Simulation summary

Q: What does r²SCAN give for Ti4Fe2Ir4Pd2ZnGa3 (Fmm2, #42)?
A: The density of states within about 0.4 eV of the Fermi level is 0.367 states/eV per atom, the spin polarisation near the Fermi level is 11.07 %, the largest spin moment on one atom is 1.423 μB and the energy of mixing from Ti2FeIr2PdZn2 and Ti2FeIr2PdGa2 in the P-4m2 structure is -25.00 meV/atom.

Task: estimate the r²SCAN result for Fe4Pt5Pd (P4/mmm).
Answer: density of states within about 0.4 eV of the Fermi level 0.683 states/eV per atom, spin polarisation near the Fermi level -45.10 % and largest spin moment on one atom 3.287 μB

Q: What does PBEsol give for Ni4CuAg2 (Cmcm, #63)?
A: The density of states within about 0.4 eV of the Fermi level is 1.097 states/eV per atom, the spin polarisation near the Fermi level is -55.13 %, the largest spin moment on one atom is 0.570 μB and the energy of mixing from Ni4Cu3 and Ni4Ag3 in the I4/mmm structure is 34.91 meV/atom.

Task: estimate the PBEsol result for Ge-site Al in D03 Fe3Ge (1 in 8).
Answer: density of states within about 0.4 eV of the Fermi level 0.912 states/eV per atom, spin polarisation near the Fermi level -1.04 %, net spin moment of the cell 41.51 μB and largest spin moment on one atom 2.545 μB

Q: What does r²SCAN give for Fe-site Ru in FeCoNi4 (P3m1, #156) (25% Ru)?
A: The density of states within about 0.4 eV of the Fermi level is 1.054 states/eV per atom, the spin polarisation near the Fermi level is -68.89 %, the net spin moment of the cell is 28.77 μB and the largest spin moment on one atom is 2.893 μB.

Q: What does LAK give for a neutral H interstitial defect in hexagonal Laves phase Be2W (36-atom cell)?
A: The density of states within about 0.4 eV of the Fermi level is 0.172 states/eV per atom.

Q: What does r²SCAN give for neutral antisite W on the Ti sublattice in TiTaW2 (P4mm, #99) (32-atom cell)?
A: The density of states within about 0.4 eV of the Fermi level is 0.971 states/eV per atom.

Q: What does TASK give for Si substituting for C (site 2 of 2) in Nb4WC2N3 (P3m1) (25% Si)?
A: The density of states within about 0.4 eV of the Fermi level is 0.296 states/eV per atom.

Task: estimate the SCAN+rVV10 result for Pd-site Pt (15-fold site) in V3Pd4 (Cmmm, #65) (1 in 16).
Answer: density of states within about 0.4 eV of the Fermi level 0.836 states/eV per atom

Task: estimate the HSEsol result for La substituting for Y in Y3InO (P63/mmc) (16.7% La).
Answer: density of states within about 0.4 eV of the Fermi level 0.690 states/eV per atom

Task: estimate the HSE06+D3(BJ) result for Se-site Bi (site 1 of 3) in ordered PtSSe0.6Te0.4 (P3m1, #156) (1 in 9).
Answer: density of states within about 0.4 eV of the Fermi level 0.224 states/eV per atom

Task: estimate the r²SCAN result for LaRu2Ga2B (P4/mmm, #123).
Answer: density of states within about 0.4 eV of the Fermi level 0.317 states/eV per atom

Task: estimate the r²SCAN result for Hf3V8Mo (Cm).
Answer: density of states within about 0.4 eV of the Fermi level 1.593 states/eV per atom

Q: What does r²SCAN give for IrRh3 (Pmmm, #47)?
A: The density of states within about 0.4 eV of the Fermi level is 1.190 states/eV per atom.

Q: What does N12 give for Co-site W in L12 VCo3 (1 in 24)?
A: The density of states within about 0.4 eV of the Fermi level is 1.064 states/eV per atom.

Task: estimate the r²SCAN result for Sb-site Cd (5-fold site) in Ca2Rh4InSb3 (C222, #21) (1 in 9).
Answer: density of states within about 0.4 eV of the Fermi level 0.544 states/eV per atom